## Be$_2$Sn$_2$AsP$_3$ (C2)
DFT-r2SCAN results
d$_{NN}$(Be–P): 2.19 angstrom
d$_{NN}$(Be–As): 2.28 angstrom
d$_{NN}$(Sn–P): 2.52 angstrom

## Li$_2$Ce$_2$As$_2$O (I4/mmm)
DFT-r2SCAN results
magnetic moment: 0.28 μB per atom

## C15 CuBe$_2$
DFT-r2SCAN results
interband ε$_2$ at 3 eV: 16
interband ε$_2$ at 5 eV: 9.0

## IST (In$_3$SbTe$_2$) (P$\bar{3}$m1)
DFT-HSE06 results
computed band gap with SOC: 0.00 eV

## CeEuAgSi$_3$ (Fmmm)
DFT-r2SCAN results
enthalpy of formation: -0.64 eV/atom

## PuBr3-type neodymium bromide
r2SCAN+rVV10 shifted to the HSE06 gap results
remark: 4f levels left out
direct absorption edge (α = 1 μm⁻¹): 4.43 eV
computed onset–gap separation (E$_{onset}$ − E$_{gap}$): 0.77 eV
direct absorption edge (α = 10 μm⁻¹): 4.89 eV
absorption coefficient at 589 nm from direct transitions: 0.00 per μm
ideal PCE at 0.5 μm absorber thickness (direct transitions only): 0.0 %

## Na$_3$Hg$_2$ (P4$_2$/mnm)
DFT-r2SCAN results
interband ε$_2$ at 0.5 eV: 103
interband ε$_2$ at 0.75 eV: 50
interband ε$_2$ at 1 eV: 26
interband ε$_2$ at 1.25 eV: 18
interband ε$_2$ at 1.5 eV: 9.8
interband ε$_2$ at 2 eV: 5.3

## ZrRu$_6$Al$_5$ (Immm)
DFT-r2SCAN results
reflectivity (450 nm): 39 %
reflectivity (550 nm): 35 %
reflectivity (633 nm): 39 %
reflectivity (650 nm): 41 %